First-principles data

In2Sr3Ge4 (space group No. 12) by DFT (r2SCAN) => absorptance averaged over the solar spectrum in the opaque limit 51 %, VLT (10 nm film) 20 %, width of the hyperbolic frequency range 0.00 eV, mean imaginary dielectric constant ε₂ due to interband transitions at wavelengths of 800 to 2500 nm 13
Ag2CdGeTe2Se2 (space group Fmm2) by r2SCAN+rVV10 => absorptance averaged over the solar spectrum in the opaque limit 71 %, VLT (10 nm film) 61 %, width of the hyperbolic frequency range 0.00 eV, mean imaginary dielectric constant ε₂ due to interband transitions at wavelengths of 800 to 2500 nm 3.2